Calculated properties

Formula; System; Method; Remark; Result
non-crystalline InGaZnO₄ carrying 6.9 OH per nm² of surface; "surface O atom (bonded to H and Ga, and to Sn of the adsorbate; 1.1 Å below the adsorbate-free surface's top heavy atom) beside intact adsorbed Sn(NMe2)4, coverage 0.86 per nm²"; r2SCAN on r2SCAN+rVV10 geometries; "one small patch, and a learned potential made the glass; the surface is metastable, as it has a lower form; at best metastable, as a reacted form is lower"; "Bader charge on O in the ground state -1.31 e; Q_Bader of O (final state, incl. core-hole charge) -1.02 e"
OH-terminated α-cristobalite SiO₂(101), 4.9 single SiOH/nm²; "reaction O-Si(nPr)(OMe)2* + H2O → O-Si(nPr)(OH)(OMe)* + MeOH (co-reactant's ligand exchange; following O-H* + Si(nPr)(OMe)3 → O-Si(nPr)(OMe)2* + MeOH; the grafted Si is bonded to one O of the surface), 1.63 nm² cell"; transition-state theory on r2SCAN+rVV10; "this method missed its lab check on barriers; a higher saddle may lie on the way"; "log10(rate/s⁻¹) per free site from the gas at 1 Torr, 100 °C -6.3; log10(rate/s⁻¹) per free site from the gas at 1 Torr, 200 °C -4.8; log10(rate/s⁻¹) per free site from the gas at 1 Torr, 300 °C -3.9; log10(rate/s⁻¹) per free site from the gas at 1 Torr, 400 °C -3.3; log10(k/s⁻¹) from the adsorbed state at 100 °C -4.2; log10(k/s⁻¹) from the adsorbed state at 200 °C -0.9"